DD-PBE0 on HSE06 geometries run on cubic In2O3, Sn substitutional on In complexed with a N substitutional on O, charge +1, spin 1/2, on the In site with 6 O at a mean 2.18 Å, about C1 symmetry, nucleus: O with 4 In at 2.16 to 2.23 Å, 2.81 Å from the atom with the most spin finished: ¹⁷O hyperfine coupling (A_xx + A_yy + A_zz)/3 = -12.0 MHz, ¹⁷O dipolar hyperfine coupling T (A∥ = a_iso + 2T) = -8.15 MHz, ¹⁷O quadrupolar coupling constant C_Q = 0.96 MHz, atomic spin population (Voronoi partitioning) = 0.045 electrons
r²SCAN run on In-Ga-Zn oxide (amorphous, 1:2:1 metal atomic ratio), O atom (bonded to 1 In, 1 Ga and 1 Zn; to 1 In, 1 Ga and 2 Zn without the defect; 2.11 Å from the defect) at an O vacancy (charge +2; the missing O was bonded to 2 In, 1 Ga and 1 Zn; nearest metals Ga at 2.1 Å, In at 2.3 Å, Zn at 2.6 Å, In at 3.1 Å and Zn at 3.3 Å) (remark: such values missed their lab check; a learned potential made the glass) finished: C_Q (e²qQ/h) of ¹⁷O = 4.17 MHz, quadrupolar asymmetry parameter η_Q = 0.27
r2SCAN ΔSCF on r2SCAN+rVV10 geometries run on silicon (100) surface (2×1) whose dimers each carry one hydrogen atom and one OH group, with all the groups on the same side of the row, surface O atom (bonded to H, and to Si of the adsorbate; donating an H bond to O; 1.5 Å above the adsorbate-free surface's top heavy atom) beside reacted SiH2 (turned into H3OSi (with OH from the slab, on Si)), surface coverage 0.85 nm⁻² (remark: its lab check passed, but had no case like this; the surface is metastable, as it has a lower form; other products may be lower) finished: binding energy E_b of the oxygen 1s level with respect to the vacuum level of the surface without adsorbates (calibrated to one measured line) = 536.27 eV
HSE run on wurtzite AlN in P63mc, Ge on Al's site next to interstitial N, charge +1, spin 1/2, about Cs symmetry, nucleus: Al with 4 N at 1.86 to 1.88 Å, 1.88 Å from the atom with the most spin (remark: the isotropic part lacks core polarization) finished: smallest-magnitude principal component of A(²⁷Al) = -16.4 MHz, aluminum-27 A-tensor principal value ranked second by magnitude = -17.1 MHz, aluminum-27 A-tensor principal value with the largest magnitude = -18.0 MHz
binary-encounter-Bethe (BEB) theory on G0W0 levels//ωB97X-D3(BJ) run on gaseous TaF3(NH2), name: amidotrifluorotantalum (remark: not checked against measurements) finished: total electron-impact ionization cross section at 50 eV = 9.16 Å², total electron-impact ionization cross section at 70 eV = 10.3 Å², total electron-impact ionization cross section at 100 eV = 10.7 Å², total electron-impact ionization cross section at 200 eV = 9.35 Å², total electron-impact ionization cross section at 500 eV = 5.96 Å², total electron-impact ionization cross section at 1000 eV = 3.74 Å²
r²SCAN run on In-Ga-Zn oxide (amorphous, 3:1:1 metal atomic ratio), O atom (bonded to 2 In and 2 Ga; to 2 In and 1 Ga without the defect; 3.65 Å from the defect) at an O vacancy (charge +2; the missing O was bonded to 2 In and 1 Ga; nearest metals Ga at 1.7 Å, In at 2.1 Å, In at 2.3 Å, In at 3.2 Å and Ga at 3.3 Å) (remark: not checked against measurements; a learned potential made the glass; without the cell's charged background, about 0.2 eV higher per unit of positive charge; with the core hole its sign may differ) finished: initial-state oxygen 1s core-electron binding energy minus its mean value in the film without defects = 0.52 eV, O 1s binding energy shift without final-state effects, relative to the same atom in the absence of the defect = -0.02 eV
PBE0-D3(BJ)/SMD//B3LYP-D4 run on reaction H2O2 + Zn(OH)(TeH)(H2O)2 → H2O + Zn(OH)(OTeH)(H2O)2 in aqueous solution, pure water as a continuum only, non-dissociated solutes at 1 mol/L (remark: checked against only a few measurements) finished: G(products) − G(reactants) at 25 °C = -176.0 kJ/mol
HSE06 on r2SCAN+rVV10 geometries run on Na and Y co-doped wurtzite ZnO (4.17% and 4.17% of cation sites, respectively), zero stress, single Zn44Na2Y2O48 SQS, homogeneous polarization switching via the nonpolar h-BN-like phase (remark: not checked against measurements) finished: polarization switching barrier = 106.5 meV per formula unit
ωB97M-V//ωB97X-D3(BJ) run on gaseous MnCp(CO)(OH2), name: aqua(carbonyl)(cyclopentadienyl)manganese (remark: a ground state's spin is unsure; spin-contaminated) finished: change in anion energy upon optimization from the neutral structure to loosely bound fragments = -0.63 eV
LDA on r2SCAN+rVV10 geometries run on Ru/o-HfO2/Ru stack in short circuit ((111)-oriented Pca2_1 film, (0001)-oriented metal), 6 cation planes thick, hcp Ru strained to fit the film, abrupt single-domain model, polarization counted from cubic fluorite, with 1 O added for each outermost cation at its top interface, polarized away from the top interface (remark: not checked against measurements; includes any change in the interface's reconstruction) finished: O insertion energy at the stoichiometric interface (μ_O from O2 at 0 K, no correction applied) = -2.62 eV per O added
GGA-PBEsol run on β-Si3N4(0001) with 6.0 NH2 and 6.0 NH per nm², band of the Si-N stretch of NH2 bonded to Hf and Si (4 modes per cell) at the reacting site before the step N-HfCl(NH2)2* + NH3 → N-Hf(NH2)3* + HCl (earlier: HfCl4 binds at N-H and loses Cl as HCl, then NH3 replaces the grafted group's Cl with NH2, releasing HCl (twice)), 1.5 nm² cell (remark: such values missed their lab check in r2SCAN+rVV10; less sure, as it couples to atoms that were held) finished: mean harmonic wavenumber weighted by IR intensity = 786 1/cm
r²SCAN run on Pd in Fm-3m, in tension along [111], other stresses relaxed (remark: a lower, probably false magnetic state was set aside; past the first instability in r2SCAN) finished: minimum Pd–Pd distance at maximum stress among atoms that are neighbors in the unstrained crystal = 2.65 Å, largest separation of initially neighboring palladium atoms at the highest stress reached = 3.26 Å